Computed values

Calculations on Ge$_2$TeS (P2$_1$/m) with r²SCAN+rVV10 yield an incompressibility of 28 GPa. Calculations on Hf$_4$CuN$_2$ (Cmcm) with r2SCAN meta-GGA yield an incompressibility of 201 GPa. Calculations on Ba$_2$TeCl$_2$ (P-3m1) with r²SCAN+rVV10 yield an incompressibility of 33 GPa. With r²SCAN, from the optical spectrum, we obtain for CaCu2In (Pmma) a Drude plasma energy ħω_p of 5.41 eV. Calculations on YCoGa$_2$ (001) (Cmmm) with r²SCAN+rVV10 yield a surface energy γ of 1.65 J m⁻². With HSE06, on the structure from r²SCAN, of the electrons alone, at long wavelengths, we obtain for LaBN$_2$ (P-1) an index of refraction calculated with HSE06 of 2.412 and an optical birefringence from the HSE06 hybrid functional of 0.175. With strained cells' levels (r²SCAN, without spin-orbit coupling), we obtain for Pb2Sb2Te4S (P-3m1) (temperature: 600, bands: hse06, carriers: electrons, doping: 19) a conduction-band deformation potential of 3.6 eV. Calculations on HgGa$_2$O$_4$ (Fd-3m) with HSE06 hybrid DFT yield a calculated direct band gap of 2.20 eV. Calculations on CaScPt$_2$ (P4/mmm) with r2SCAN meta-GGA yield a formation energy per atom of -1.16 eV per atom. Calculations on Cd$_4$OSe$_3$ (P-43m) with HSE06 hybrid DFT yield a calculated direct band gap of 0.77 eV. Calculations on ScMoO4 (Pbcn) with r²SCAN+U yield an incompressibility of 184 GPa. Calculations on the (131) surface of YMg2In3 (Cmmm) with r2SCAN meta-GGA yield a WF of 3.80 eV.